First-principles data

| compound | symmetry | case | theory | remark | result |
|---|---|---|---|---|---|
| gaseous Si(NMe2)3(OMe) | - | name: tris(dimethylamino)(methoxy)silane | G0W0@ωB97X-D3(BJ)//ωB97X-D3(BJ) | - | binding energy of occupied level 7 (counted from the highest, with levels of like energy grouped) 12.9 eV; binding energy of occupied level 8 (counted from the highest, with levels of like energy grouped) 13.4 eV; binding energy of occupied level 9 (counted from the highest, with levels of like energy grouped) 13.7 eV; binding energy of occupied level 10 (counted from the highest, with levels of like energy grouped) 14.6 eV; binding energy of occupied level 11 (counted from the highest, with levels of like energy grouped) 14.8 eV; binding energy of occupied level 12 (counted from the highest, with levels of like energy grouped) 15.1 eV |
| theta-aluminum(III) oxide | - | v_O-Ga_Al complex, charge -1, spin 1/2, on the Al site with 4 O at a mean 1.77 Å and the O site with 3 Al at a mean 1.79 Å, about C1 symmetry, nucleus: Al with 5 O at 1.89 to 2.05 Å, with the most spin | DFT-HSE06 | the isotropic part lacks core polarization | isotropic ²⁷Al hyperfine coupling a 655 MHz; axial ²⁷Al hyperfine coupling b (A∥ = a + 2b) 22.4 MHz |
| monoclinic hafnium(IV) oxide | - | Ti_Hf-C_O complex, charge -1, spin 1/2, on the O site with 4 Hf at a mean 2.20 Å, about C1 symmetry, nucleus: O with 3 Hf at 2.04 to 2.15 Å, 2.93 Å from the atom with the most spin | PBEsol on HSE06 geometries | this charge is never the stable one | isotropic ¹⁷O hyperfine coupling a -6.64 MHz; axial ¹⁷O hyperfine coupling b (A∥ = a + 2b) -4.26 MHz; quadrupole coupling eQVzz/h of ¹⁷O -0.59 MHz; net spin on the atom (in its Voronoi cell) 0.031 electrons |
| magnesium monoxide | #225 | v_Mg-Ti_Mg complex, charge -1, spin 1/2, about Cs symmetry, nucleus: O with 1 Ti at 1.95 Å and 4 Mg at 2.01 to 2.15 Å, 1.95 Å from the atom with the most spin | DD-PBE0 on HSE06 geometries | - | isotropic ¹⁷O hyperfine coupling a 3.50 MHz; axial ¹⁷O hyperfine coupling b (A∥ = a + 2b) -0.90 MHz; quadrupole coupling eQVzz/h of ¹⁷O 1.44 MHz; net spin on the atom (in its Voronoi cell) -0.002 electrons |
| a-SiO2 surface at a coverage of 4.1 OH/nm² | - | band of the O-H stretch of weakly hydrogen-bonded OH bonded to Si (one mode per cell) at the reacting site after the step O-H* + O-Si(nPr)Cl2* → (O)2Si(nPr)Cl* + HCl (earlier: Si(nPr)Cl3 binds at O-H and loses Cl as HCl), in-plane cell area of 1.5 nm² | r2SCAN+rVV10 | such values missed their lab check in r2SCAN+rVV10; one small patch, and a learned potential made the glass; the product may have lower forms | harmonic wavenumber 3782 cm-1; harmonic wavenumber with D in place of H 2754 cm-1 |
| NH2NH adsorbed on Mo(110) precovered with 1.1 C6H6 per nm² | - | 1.75 nm² cell | rev-vdW-DF2 | - | shortest bond from adsorbate N to surface Mo 2.16 Å; N-H bond length within the adsorbate 1.03 Å; N-N bond length within the adsorbate 1.46 Å |
| interstitial O near the interface of amorphous HfO2 on amorphous InGaZnO4 | - | 6.9 Å into the amorphous InGaZnO4 from interface 2, bonded to 1 In + 1 O + 1 Zn at charge 0, bonded to 1 Ga + 3 Zn at charge -2, Fermi level at the VBM of amorphous InGaZnO4, against O2 molecules | DFT-r2SCAN | one site in one model; includes a wider rearrangement of the stack; the defect moves or rebonds away from this site; not converged with the cell's size; its depth differs with its charge; not checked against measurements | formation energy (charge -2) 2.36 eV |
| wurtzite AlN | P63mc | Cd on Al's site, charge +1, spin 1, about C1 symmetry, nucleus: Cd with 4 N at 2.08 to 2.23 Å, part of the defect, 2.2 Å from the atom with the most spin | r2SCAN on HSE06 geometries | - | net spin on the atom (in its Voronoi cell) 0.108 electrons |